First-principles data

Q: What does r2SCAN + SOC give for orthorhombic Rb2SnO2 in P2_12_12_1?
A: The spin-orbit-induced spin splitting in the valence band is 0.00 meV, the linear-in-k valence-band spin-splitting parameter is 0.06 eV Å, the conduction band spin-splitting energy is 19 meV and the CB spin-splitting coefficient α is 0.10 eV Å.

Task: estimate the DFT (r2SCAN) result for TlBi2ScO6 in R3.
Answer: Vzz at the Tl nucleus 20.7 ×10²¹ V/m², (Vxx − Vyy)/Vzz at the Tl site 0.00, Vzz at the Sc nucleus 2.62 ×10²¹ V/m², (Vxx − Vyy)/Vzz at the Sc site 0.00, absolute value of the nuclear quadrupole coupling constant of scandium 13.9 MHz and position of the highest-frequency peak in the scandium NQR spectrum 2.99 MHz

Q: What does DFT (r2SCAN) give for monoclinic BaTc2O8 in C2/m?
A: The Vzz at the Ba nucleus is -11.9 ×10²¹ V/m², the (Vxx − Vyy)/Vzz at the Ba site is 0.55, the absolute value of the nuclear quadrupole coupling constant of barium is 68.2 MHz, the position of the highest-frequency peak in the barium NQR spectrum is 35.8 MHz, the Vzz at the Tc nucleus is -4.23 ×10²¹ V/m² and the (Vxx − Vyy)/Vzz at the Tc site is 0.54.

Q: What does DFT (r2SCAN) give for tetragonal HfMnNiAl5 in I4mm?
A: The 450 nm reflectance is 50 %, the 550 nm reflectance is 54 %, the 633 nm reflectance is 57 % and the 650 nm reflectance is 57 %.

Q: What does r2SCAN shifted to the HSE06 gap give for monoclinic La2InAlO6 in P2_1/c?
A: The RI at 589 nm (close to the ab-plane normal) is 2.04, the refractive index n along [010] at λ = 589 nm is 2.05 and the refractive index n at 5° from [100] (λ = 589 nm) is 2.07.

Q: What does DFT (r2SCAN) give for ferroelectric colemanite (CaB3O4(OH)3·H2O)?
A: The ⟨q_Bader⟩(Ca) is 1.68 e, the ⟨q_Bader⟩(H) is 0.62 e, the ⟨q_Bader⟩(B) is 2.43 e and the ⟨q_Bader⟩(O) is -1.51 e.

Q: What does DFT (r2SCAN) give for orthorhombic HfNiGa4 in Cmcm?
A: The worst-axis ρ0λ is 22.6 ×10⁻¹⁶ Ω m².

Q: What does DFT (r2SCAN) give for orthorhombic CuAu5Al in Cmcm?
A: The absolute value of the nuclear quadrupole coupling constant of aluminum is 10.5 MHz and the position of the highest-frequency peak in the aluminum NQR spectrum is 3.05 MHz.

Q: What does DFT (r2SCAN) give for tetragonal ordered Ti2In0.5Ga2.5 in P4/m?
A: The ε″ (interband, 0.5 eV) is 59, the ε″ (interband, 0.75 eV) is 35, the ε″ (interband, 1 eV) is 27, the ε″ (interband, 1.25 eV) is 28, the ε″ (interband, 1.5 eV) is 24 and the ε″ (interband, 2 eV) is 19.

Q: What does DFT (r2SCAN) give for trigonal ordered Cd0.5Zn0.5O in P3m1?
A: The mean atomic volume is 12.8 Å^3/atom.

Q: What does r2SCAN+U give for rhombohedral Tl2PuTa3O12 in R-3m?
A: The average atomic basin volume of thallium from Bader analysis is 34.4 Å^3, the average atomic basin volume of plutonium from Bader analysis is 12.9 Å^3, the average atomic basin volume of tantalum from Bader analysis is 9.0 Å^3 and the average atomic basin volume of oxygen from Bader analysis is 15.2 Å^3.

Task: estimate the r2SCAN+rVV10 result for rhombohedral Ra3V2Se8 in R-3m.
Answer: ⟨q_Bader⟩(Ra) 1.54 e, ⟨q_Bader⟩(V) 1.45 e and ⟨q_Bader⟩(Se) -0.94 e